Computed values

Cu₃Ge (No. 139) by GGA-PBEsol → density ρ 8.94 g/cm³, signed distance to the hull of all other phases (positive above) 23 meV/atom, DOS at the Fermi level 0.27 per eV per atom
Mn₂NiSb₃Ti₃ (No. 44) by r²SCAN → density ρ 6.77 g/cm³, signed distance to the hull of all other phases (positive above) 45 meV/atom, cohesive energy of the solid 4.07 eV/atom, DOS at the Fermi level 0.35 per eV per atom
Au3Sn (Pmmn) by r2SCAN+rVV10 → density ρ 15.70 g/cm³, signed distance to the hull of all other phases (positive above) 46 meV/atom, cohesive energy of the solid 3.75 eV/atom, DOS at the Fermi level 0.26 per eV per atom
CaO₂Pd (No. 12) by r²SCAN → density ρ 5.65 g/cm³, signed distance to the hull of all other phases (positive above) 107 meV/atom, cohesive energy of the solid 4.83 eV/atom
CaMgS₈Tm₅ (No. 131) by r²SCAN → density ρ 6.07 g/cm³, signed distance to the hull of all other phases (positive above) 18 meV/atom, DOS at the Fermi level 0.17 per eV per atom
MgAl2Ti5N9H2 (R3m) by r²SCAN → density ρ 4.01 g/cm³, cohesive energy of the solid 5.64 eV/atom, DOS at the Fermi level 0.214 per eV per atom
CaPbSnTe₃ (No. 107) by r2SCAN+rVV10 → density ρ 6.31 g/cm³, signed distance to the hull of all other phases (positive above) 15 meV/atom, cohesive energy of the solid 3.60 eV/atom
Al3SbTe3 (Amm2) by r2SCAN+rVV10 → density ρ 4.34 g/cm³, signed distance to the hull of all other phases (positive above) 70 meV/atom, cohesive energy of the solid 3.45 eV/atom
SrBi2O4 (C2/m) by r²SCAN → density ρ 7.11 g/cm³, cohesive energy of the solid 4.39 eV/atom; vs lab value: density 7.392 g/cm³ (from XRD lattice parameters)
AlKS₃Zn (No. 9) by r²SCAN → density ρ 2.64 g/cm³, signed distance to the hull of all other phases (positive above) 80 meV/atom, cohesive energy of the solid 3.73 eV/atom
Bi₂Sn₃Te₆ (No. 12) by r2SCAN+rVV10 → density ρ 6.86 g/cm³, signed distance to the hull of all other phases (positive above) 32 meV/atom, cohesive energy of the solid 3.02 eV/atom
Ca₂F₂O₂ (No. 12) by r2SCAN+rVV10 → density ρ 3.27 g/cm³, signed distance to the hull of all other phases (positive above) 27 meV/atom, cohesive energy of the solid 5.21 eV/atom
Mo₃N₄Ta₃ (No. 8) by r²SCAN → density ρ 12.72 g/cm³, signed distance to the hull of all other phases (positive above) 55 meV/atom, cohesive energy of the solid 6.86 eV/atom, DOS at the Fermi level 0.27 per eV per atom
AcSSe (No. 62) by r²SCAN → density ρ 6.97 g/cm³, signed distance to the hull of all other phases (positive above) -15 meV/atom, cohesive energy of the solid 5.13 eV/atom
ZnB4N4 (P-3m1) by r²SCAN → density ρ 2.97 g/cm³, signed distance to the hull of all other phases (positive above) 13 meV/atom, cohesive energy of the solid 6.26 eV/atom, DOS at the Fermi level 0.03 per eV per atom
Mg₁₂S₂₃ (No. 143) by HSE → density ρ 2.55 g/cm³, signed distance to the hull of all other phases (positive above) 46 meV/atom
Co₄Fe₃Si (No. 229) by r²SCAN → density ρ 7.96 g/cm³, signed distance to the hull of all other phases (positive above) 22 meV/atom, cohesive energy of the solid 4.98 eV/atom, DOS at the Fermi level 0.29 per eV per atom
Zn3GaAl4 (P3m1) by r²SCAN → density ρ 5.00 g/cm³, signed distance to the hull of all other phases (positive above) 39 meV/atom, cohesive energy of the solid 2.66 eV/atom, DOS at the Fermi level 0.30 per eV per atom
Sb₂SeSn (No. 160) by HSE06+D3 → density ρ 6.62 g/cm³, signed distance to the hull of all other phases (positive above) 52 meV/atom
Hf₃Ni₂Ti (No. 227) by r²SCAN → density ρ 11.43 g/cm³, cohesive energy of the solid 5.81 eV/atom, DOS at the Fermi level 0.798 per eV per atom
GeSi3 (P-4m2) by r2SCAN+rVV10 → density ρ 3.16 g/cm³, signed distance to the hull of all other phases (positive above) 7 meV/atom, cohesive energy of the solid 4.62 eV/atom
Cs₄Ge₂Hg₃Se₁₂Zn₃ (No. 15) by r²SCAN → density ρ 5.35 g/cm³, signed distance to the hull of all other phases (positive above) 13 meV/atom, cohesive energy of the solid 2.75 eV/atom
Be₂Ge (No. 225) by r²SCAN → density ρ 3.92 g/cm³, cohesive energy of the solid 3.60 eV/atom, DOS at the Fermi level 0.075 per eV per atom
F₃NaNi (No. 63) by r²SCAN → density ρ 4.22 g/cm³, signed distance to the hull of all other phases (positive above) 14 meV/atom, cohesive energy of the solid 4.23 eV/atom